{"compound": "dimolybdenum nitride (Mo2N)", "space_group": "I4_1/amd", "system": "+2% biaxial strain in the (001) plane", "method": "r²SCAN", "calculated E_gap [eV]": 0.00, "experiment": "unstrained Mo2N (phase not stated): band gap 0 eV (a metal, no gap)"}